DFT results

1. Mo2W2Se7Te in Pm, No. 6, freestanding sheet, 2 layers thick: HSEsol (remark: doubtful) E_vac − E_CBM 3.95 eV
2. Pb4SSeTe2 in C2/m, No. 12, (010) slab, film 11.0 angstroms in thickness: DFT-PBEsol E_vac − E_CBM 4.33 eV
3. hexagonal diamond Sn in P63/mmc, (0001) surface, 11.3 Å film, hydrogen-capped: rSCAN E_vac − E_CBM 4.47 eV
4. hafnium titanate (HfTiO4) in P2/c, No. 13, (010) slab, film 11.2 angstroms in thickness: DFT-r2SCAN E_vac − E_CBM 4.42 eV
5. hafnium dioxide (HfO2), slab cut parallel to the (001) plane, ca. 8 Å thick: DFT (LDA) E_vac − E_CBM 2.18 eV
6. GaInPAs in R3m, No. 160, (11-20) slab, film 4.1 angstroms in thickness: DFT-HSE06 E_vac − E_CBM 3.34 eV
7. chalcopyrite zinc silicon diphosphide, (110) slab, film 5.7 angstroms in thickness: DFT-PBE E_vac − E_CBM 5.15 eV
8. layered hexagonal aluminium nitride, (0001) slab, film 10.5 angstroms in thickness: DFT (LDA) E_vac − E_CBM 2.35 eV; vs lab value: AlN (P63mc): electron affinity = 1.9 eV
9. Sn2SSe, freestanding sheet: DFT-PBE (remark: doubtful: the k-points may have missed a band edge, or a crossing of bands) E_vac − E_CBM 3.28 eV
10. Zn5S3SeTe in Imm2, No. 44, (100) slab, film 3.9 angstroms in thickness: DFT-HSE06 E_vac − E_CBM 2.80 eV
11. InSc4N5 in I4/mmm, No. 139, (110) slab, film 9.0 angstroms in thickness: DFT-r2SCAN E_vac − E_CBM 2.69 eV
12. ferroelectric orthorhombic zirconium oxide, (100) slab, film 10.5 angstroms in thickness: DFT-PBEsol (remark: doubtful: a label or description may not fit the structure that was computed) E_vac − E_CBM 3.80 eV; vs lab value: ZrO2 (phase not stated): electron affinity = 2.5 eV
13. In2SbCl in P-6m2, No. 187, freestanding sheet, 1-layer: DFT-HSE06 E_vac − E_CBM 3.55 eV
14. arsenic(III) telluride (As2Te3), freestanding sheet: DFT-PBE E_vac − E_CBM 4.21 eV
15. MoSe2, sheet: optB88-vdW E_vac − E_CBM 4.00 eV
16. GaBP2 in P3m1, No. 156, (11-20) slab, film 8.8 angstroms in thickness: WC E_vac − E_CBM 4.30 eV